The recoil ejection of SiH from the surface of H-modified Si(100) (5.1 H atoms/nm² added to the clean p(2×2) buckled-dimer surface) (individual trajectory after a 9.696 eV surface-normal kick toward the vacuum on SiH as a whole, linked to the slab by 3 Si–Si bonds, its Si located 1.39 Å below the uppermost atom, 1.18 nm² cell at 0 K) was studied in r2SCAN molecular dynamics, where its restoring force on the SiH group at t = 6.84 fs equals 3.59 eV/Å, its restoring force on the SiH group at t = 14.16 fs equals 4.73 eV/Å, its restoring force on the SiH group at t = 22.79 fs equals 3.49 eV/Å, its restoring force on the SiH group at t = 32.39 fs equals 1.82 eV/Å, its restoring force on the SiH group at t = 44.21 fs equals 1.47 eV/Å and its restoring force on the SiH group at t = 58.69 fs equals 0.95 eV/Å. The recoil ejection of SiH from the surface of H-terminated Si$_{0.5}$Ge$_{0.5}$(100)-(2×1) (one H per dimer atom) (single trajectory, recoil energy 8.318 eV, whole SiH group kicked along the outward surface normal, 3 Si–Ge bonds to the surface, group's Si atom 1.47 Å below the topmost atom, 1.22 nm² cell, 0 K) was studied in r2SCAN molecular dynamics, where its restoring force on the SiH group at t = 7.36 fs equals 3.42 eV/Å, its restoring force on the SiH group at t = 15.29 fs equals 4.48 eV/Å, its restoring force on the SiH group at t = 24.3 fs equals 2.97 eV/Å, its restoring force on the SiH group at t = 35.74 fs equals 1.58 eV/Å, its restoring force on the SiH group at t = 50.16 fs equals 1.16 eV/Å and its restoring force on the SiH group at t = 68.51 fs equals 0.37 eV/Å.